compound & space group & functional & result \\
\hline
Ti5In2Bi & I4/mmm & PBEsol & second-order elastic constant C33 157.4 GPa; second-order elastic constant C44 88.46 GPa; νH 0.281; polycrystalline longitudinal sound velocity 4.993 km/s; polycrystalline shear wave velocity 2.754 km/s; θD from the mean sound velocity 347.0 K \\
InAgCa₂Se₄ & I4̄2m, No. 121 & r2SCAN & second-order elastic constant C33 45.94 GPa; second-order elastic constant C44 6.52 GPa; νH 0.427; polycrystalline longitudinal sound velocity 3.463 km/s; polycrystalline shear wave velocity 1.239 km/s; θD from the mean sound velocity 132.3 K \\
Ni2ZnAl2 & P4/mbm & HSE12s & second-order elastic constant C33 212.7 GPa; second-order elastic constant C44 97.91 GPa; νH 0.255 \\
CuRh₃Mg₄ & I4/mmm, No. 139 & PBEsol & second-order elastic constant C33 160.3 GPa; second-order elastic constant C44 79.06 GPa; νH 0.286; polycrystalline longitudinal sound velocity 5.348 km/s; polycrystalline shear wave velocity 2.929 km/s; θD from the mean sound velocity 397.4 K \\
InRh₈ & I4/mmm, No. 139 & PBEsol & second-order elastic constant C33 392.6 GPa; second-order elastic constant C44 147.0 GPa; νH 0.294; polycrystalline longitudinal sound velocity 5.842 km/s; polycrystalline shear wave velocity 3.153 km/s; θD from the mean sound velocity 433.3 K \\
Ga₂Zn₂Ca₂Ba & R3̄m, No. 166 & PBEsol & second-order elastic constant C33 34.41 GPa; second-order elastic constant C44 22.66 GPa; νH 0.237; polycrystalline longitudinal sound velocity 3.771 km/s; polycrystalline shear wave velocity 2.214 km/s; θD from the mean sound velocity 246.8 K \\
La4Al3O10 & I4/mmm & PBEsol & second-order elastic constant C33 309.2 GPa; second-order elastic constant C44 113.1 GPa; νH 0.268 \\
Al₃Ni₂Ta & P4/mmm, No. 123 & PBEsol & second-order elastic constant C33 216.7 GPa; second-order elastic constant C44 128.4 GPa; νH 0.282; polycrystalline longitudinal sound velocity 6.021 km/s; polycrystalline shear wave velocity 3.318 km/s; θD from the mean sound velocity 465.7 K \\
TiSiC2 & R3m & PBEsol & second-order elastic constant C33 385.3 GPa; second-order elastic constant C44 18.51 GPa; νH 0.360 \\
MoTa₈ & I4/mmm, No. 139 & PBEsol & second-order elastic constant C33 324.1 GPa; second-order elastic constant C44 72.53 GPa; νH 0.344; polycrystalline longitudinal sound velocity 4.385 km/s; polycrystalline shear wave velocity 2.136 km/s; θD from the mean sound velocity 276.0 K \\
Au2CuSn & R3m & HISS & second-order elastic constant C33 139.0 GPa; second-order elastic constant C44 3.21 GPa; νH 0.454 \\
IrSrSi & P4/nmm, No. 129 & PBEsol & second-order elastic constant C33 24.96 GPa; second-order elastic constant C44 29.60 GPa; νH 0.160; polycrystalline longitudinal sound velocity 3.595 km/s; polycrystalline shear wave velocity 2.288 km/s; θD from the mean sound velocity 262.9 K \\